Simulation summary

LAK predicts that WNbMo3 (No. 160) has a DOS within ~0.2 eV of EF of 0.442 states/eV per atom.

DFT-PBEsol gives Pb2SnZnTe4 (No. 6) a formation enthalpy of -0.21 eV per atom.